Calculations on a neutral magnesium-on-germanium antisite (site 1 of 3) in strontium magnesium palladium germanide Sr2MgPd3Ge4 (No. 115) (supercell size: 30 atoms) with DFT (PBEsol) yield a DOS within ~0.4 eV of E_F of 0.471 states/eV per atom.